First-principles data

Compound, Space group, Functional, Remark, Alloy formation enthalpy from the P63mc parent compounds CdO and CdS [meV atom⁻¹]
monoclinic Cd3S2O, "Cc, #9", vdW-DF3-opt1, doubtful: it includes the strain energy of another functional's geometry, 24.13
rhombohedral Cd6S5O, "R3, #146", vdW-DF3-opt1, doubtful: it includes the strain energy of another functional's geometry, 21.32